Compound	Symmetry	Case	Functional	Result	expt.
TlPd2MoF6	Fm-3m	-	r²SCAN+U	density 6.64 g/cm³; energy above competing phases 650 meV/atom	-
RuYSi	#12	-	the learned potential PET-MAD, at its own relaxed structure and not DFT's	volume by a learned potential 18.47 Å³ per atom; formation energy by a learned potential -0.781 eV per atom; energy above rivals by a learned potential 108 meV per atom	-
Co2TiSc(111) surface	#225	-	r2SCAN	surface energy 2.25 J/m²	-
Tl2BaHgF6	R-3	-	PBEsol	volume 20.5 Å³ per atom	-
Fe2O3	#62	-	r²SCAN+U+rVV10	largest atomic moment 3.90 μB; magnetisation 0.00 T; lead of parallel spins over the best other order -260 meV per magnetic atom	Fe2O3 (α, R-3c): ordered moment 4.9 μB (for Fe); Fe2O3 (γ, inverse spinel, Fd-3m): saturation magnetisation 0.519 T
Ba2H5P3O9	#1	without spin polarization	r2SCAN	energy of formation -2.05 eV per atom	-
OsSi4As3P	#1	-	r2SCAN	energy of formation -0.24 eV per atom	-
HgMo3	#223	-	r2SCAN	density 12.37 g/cm³; energy above competing phases 380 meV/atom; cohesive energy 3.96 eV/atom; states at Fermi level 0.51 per eV per atom	-
PtIrRh	#107	-	r2SCAN	density 18.84 g/cm³; energy above competing phases 0 meV/atom; states at Fermi level 1.15 per eV per atom	-
CdEu4S5	#87	-	PBE	volume 25.1 Å³ per atom	-
Cs2TeO3	#147	-	r2SCAN	energy of formation -1.62 eV per atom	-
Lu5NaC2O4	#12	-	r2SCAN	net moment 0.00 μB per atom	-
Bi4I	C2/m	-	r²SCAN+D4	energy of formation -0.12 eV per atom	-
brannerite-type CdV2O6	C2/m	-	HSE06	theoretical least direct gap 3.75 eV	-
YNaB8	#65	-	r2SCAN	density of B p states at the Fermi level 0.079 per eV per atom of any kind	-
NiKO2	#15	-	r2SCAN	energy of formation -1.32 eV per atom	-